Calculated properties

Calculations on gaseous Al2Me6 (name: trimethylaluminium dimer) with binary-encounter-Bethe (BEB) theory on Hartree-Fock orbitals with an ωB97M-V threshold (remark: this method missed its lab check) yield a σ$_{max}$ (total electron-impact ionization) of 23.7 Å².